DFT results

CrFe2Nb2Ru (No. 12) by r²SCAN (remark: doubtful: it includes the strain energy of another functional's geometry) -> mixing enthalpy with respect to R-3m Nb2CrFe3 and R-3m Nb2CrRu3 -79.21 meV atom⁻¹